First-principles data

1. Ti$_2$HfSnS$_8$ (space group C222): PET-OMAD-S (machine-learned potential) (remark: doubtful: the cell and its end members may not have kept one structure) alloy formation enthalpy from the I$\bar{4}$m2 parent compounds TiSnS$_4$ and TiHfS$_4$ 12.27 meV/atom